DFT results

## α-cristobalite SiO2(101) surface with 4.9 single silanol groups per nm², C atom (in C10H18HfNO; bonded to H, 2 C and Hf; one of 5 alike) of the adsorbed product of the step O-Hf(C5H5)(NMe2)2* + iPrOH → O-Hf(C5H5)(NMe2)(OiPr)* + HNMe2 (earlier: HfCp(NMe2)3 binds at O-H and loses NMe2 as HNMe2), coverage 0.61 per nm²
r²SCAN ΔSCF on r²SCAN+rVV10 geometries results
remark: not checked against measurements; the product may have lower forms
C 1s XPS chemical shift vs. C bonded to H, 2 C and Hf in the free HfCp(NMe2)3 molecule: 0.31 eV
initial-state part of the C 1s shift (relative to C bonded to H, 2 C and Hf in gaseous HfCp(NMe2)3): 0.80 eV
final-state (screening) part of the C 1s shift (relative to C bonded to H, 2 C and Hf in gaseous HfCp(NMe2)3): -0.49 eV